Computed values

- attack by H₂O₂, with retention of its O–O bond, that ruptures the Si–O bond of a Si(OH)₃-OSiH₃ cluster representing SiO₂ in aqueous medium, 3 extra explicit H2O, [etchant] = 1 M, associative pathway: PBE0-D3(BJ)/SMD//B3LYP-D4 (remark: this method missed its lab check) Gibbs free energy of activation ΔG‡ at 25 °C for the greatest climb from the reactants or any previously reached minimum 94.7 kJ mol⁻¹, log10(k_Eyring/s⁻¹) per bond at 25 °C with 1 mol/L etchant -3.8
- Si-O bond-breaking step in PSG wet etching by aqueous HF₂⁻ (cluster model SiF₃-OPO(OH)₂), plus 3 explicit H2O, etchant conc. 1 M, proceeding associatively on a path other than the lowest found: ωB97M-V/C-PCM//B3LYP-D4 (remark: this method missed its lab check) Gibbs free energy of activation ΔG‡ at 25 °C for the greatest climb from the reactants or any previously reached minimum 34.7 kJ mol⁻¹
- the aqueous cleavage of the B-O bond of BF2-OSi(OH)3 (a cluster model of borosilicate glass) by OH⁻, 3 further explicit waters, etchant at 1 mol/L, associative path: LC-ωPBE-D3(BJ)/SMD//B3LYP-D4 (remark: this method missed its lab check; rough, as its top isn't a saddle) Gibbs free energy of activation ΔG‡ at 25 °C for the greatest climb from the reactants or any previously reached minimum 97.1 kJ mol⁻¹, log10(k_Eyring/s⁻¹) per bond at 25 °C with 1 mol/L etchant -4.2
- aqueous-phase Ga–O bond scission in the Ga₂O₃ cluster model Ga(OH)₂(H₂O)-OGa(OH)₂(H₂O) by HO₂⁻ without O–O cleavage in the anion, microsolvated by 3 extra waters, 1 mol/L etchant, metal binds the entering ligand first: LC-ωPBE-D3(BJ)/SMD//B3LYP-D4 (remark: this method missed its lab check; the metal has fewer neighbors than in many solids, so may react far more easily than its film; the metal may hold too few waters; ωB97M-V's barriers on metals are below measured ones; forms with a further bridge, which can be much lower, were left out) Gibbs free energy of activation ΔG‡ at 25 °C for the greatest climb from the reactants or any previously reached minimum 46.6 kJ mol⁻¹, log10(k_Eyring/s⁻¹) per bond at 25 °C with 1 mol/L etchant 4.6
- the aqueous oxidation of the Ge-Si bond of Ge(SiH3)(OH)2-SiH3 (a cluster model of SiGe) by Cl2, 3 further explicit waters, etchant at 1 mol/L, one-step oxidation: ωB97M-V/C-PCM//B3LYP-D4 (remark: this method missed its lab check; ωB97M-V's barriers for Ge and SiGe are far above those from measured etch rates) Gibbs free energy of activation ΔG‡ at 25 °C for the greatest climb from the reactants or any previously reached minimum 81.5 kJ mol⁻¹, log10(k_Eyring/s⁻¹) per bond at 25 °C with 1 mol/L etchant -1.5
- the aqueous cleavage of the Si-O bond of Si(C3H7)(OH)2-OSiH3 (a cluster model of a low-k film or a silane's monolayer) by HF with H3O⁺, 3 further explicit waters, etchant at 1 mol/L, its parts already together, associative path: ωB97M-V/C-PCM//B3LYP-D4 (remark: this method missed its lab check) Gibbs free energy of activation ΔG‡ at 25 °C for the greatest climb from the reactants or any previously reached minimum 65.2 kJ mol⁻¹, base-10 logarithm of the per-bond Eyring rate in s⁻¹ at 25 °C and a pre-associated etchant concentration of 1 mol L⁻¹ 1.4
- rupture of the Si–N bond of Si(NHSiH₃)₂F-NHSiH₃ (a molecular model of silicon nitride) by a water molecule aided by the H₂PO₄⁻ anion under aqueous conditions, 3 extra explicit H2O, [etchant] = 1 M, associative pathway: PBE0-D3(BJ)/SMD//B3LYP-D4 (remark: this method missed its lab check; ωB97M-V's Si-N barriers are far below those from measured etch rates) Gibbs free energy of activation ΔG‡ at 25 °C for the greatest climb from the reactants or any previously reached minimum 43.4 kJ mol⁻¹, log10(k_Eyring/s⁻¹) per bond at 25 °C with 1 mol/L etchant 5.2
- aqueous-phase scission of the silicon–nitrogen bond in Si(NH₂)₃-N(CH₃)SiH₃ (a molecular model for SiCN) by the F⁻ ion, 3 extra explicit H2O, [etchant] = 1 M, associative pathway: r2SCAN-D4/SMD//B3LYP-D4 (remark: this method missed its lab check; ωB97M-V's Si-N barriers are far below those from measured etch rates) Gibbs free energy of activation ΔG‡ at 25 °C for the greatest climb from the reactants or any previously reached minimum 65.0 kJ mol⁻¹, log10(k_Eyring/s⁻¹) per bond at 25 °C with 1 mol/L etchant 1.4